## CaBeSbH in P3m1
r2SCAN shifted to the HSE06 gap results
refractive index in the long-wavelength limit: 2.95
ion-clamped dielectric constant: 8.68
refractive index at a wavelength of 589 nm: 3.32
long-wavelength Δn: 0.247
589 nm birefringence: 0.357
photon energy hν at the 1 per micron onset of direct absorption: 2.51 eV

## Na2MnNpCl8 in P2/m
r2SCAN+U+rVV10 shifted to the HSE06 gap results
refractive index in the long-wavelength limit: 1.77
ion-clamped dielectric constant: 3.13
refractive index at a wavelength of 589 nm: 1.82
long-wavelength Δn: 0.060
589 nm birefringence: 0.078
photon energy hν at the 1 per micron onset of direct absorption: 2.72 eV

## Ba3Ga2SnO8 in P-3m1
r2SCAN shifted to the HSE06 gap results
refractive index in the long-wavelength limit: 1.90
ion-clamped dielectric constant: 3.60
refractive index at a wavelength of 589 nm: 1.93
long-wavelength Δn: 0.075
589 nm birefringence: 0.080
V-number: 35

## Ca2FeNb2O8 in C2/c
r2SCAN+U shifted to the HSE06 gap results
refractive index in the long-wavelength limit: 2.13
ion-clamped dielectric constant: 4.53
refractive index at a wavelength of 589 nm: 2.20
long-wavelength Δn: 0.060
589 nm birefringence: 0.061
V-number: 20

## NaLi2CoH6 in P-3m1
r2SCAN shifted to the HSE06 gap results
refractive index in the long-wavelength limit: 1.69
ion-clamped dielectric constant: 2.85
refractive index at a wavelength of 589 nm: 1.72
long-wavelength Δn: 0.054
589 nm birefringence: 0.061
V-number: 31

## GeB2O5 in P1
r2SCAN+rVV10 shifted to the HSE06 gap results
refractive index in the long-wavelength limit: 1.56
ion-clamped dielectric constant: 2.43
refractive index at a wavelength of 589 nm: 1.57
long-wavelength Δn: 0.105
589 nm birefringence: 0.108
V-number: 70

## LiBa5GaN3F5 in Pnma
r2SCAN shifted to the HSE06 gap results
refractive index in the long-wavelength limit: 2.08
ion-clamped dielectric constant: 4.34
refractive index at a wavelength of 589 nm: 2.25
long-wavelength Δn: 0.161
589 nm birefringence: 0.281
photon energy hν at the 1 per micron onset of direct absorption: 2.54 eV

## TlSO2Cl in P21
r2SCAN+rVV10 shifted to the HSE06 gap results
refractive index in the long-wavelength limit: 1.92
ion-clamped dielectric constant: 3.67
refractive index at a wavelength of 589 nm: 1.99
long-wavelength Δn: 0.153
589 nm birefringence: 0.185
V-number: 15

## K3YSc2Se6 in C2/m
r2SCAN+rVV10 shifted to the HSE06 gap results
refractive index in the long-wavelength limit: 2.35
ion-clamped dielectric constant: 5.53
refractive index at a wavelength of 589 nm: 2.53
long-wavelength Δn: 0.154
589 nm birefringence: 0.229
photon energy hν at the 1 per micron onset of direct absorption: 3.18 eV

## C32H36Cl2N4O4Ru in P-1
r2SCAN+rVV10 shifted to the HSE06 gap results
refractive index in the long-wavelength limit: 1.90
ion-clamped dielectric constant: 3.60
refractive index at a wavelength of 589 nm: 2.12
long-wavelength Δn: 0.400
589 nm birefringence: 0.727
photon energy hν at the 1 per micron onset of direct absorption: 2.26 eV

## VI2·2H2O in P-1
r2SCAN+U+rVV10 shifted to the HSE06 gap results
refractive index in the long-wavelength limit: 1.86
ion-clamped dielectric constant: 3.45
refractive index at a wavelength of 589 nm: 1.90
long-wavelength Δn: 0.145
589 nm birefringence: 0.162
V-number: 28

## Fe4O(PO4)2 in P21/c
r2SCAN+U shifted to the HSE06 gap results
refractive index in the long-wavelength limit: 1.80
ion-clamped dielectric constant: 3.23
refractive index at a wavelength of 589 nm: 1.83
long-wavelength Δn: 0.004
589 nm birefringence: 0.005
V-number: 40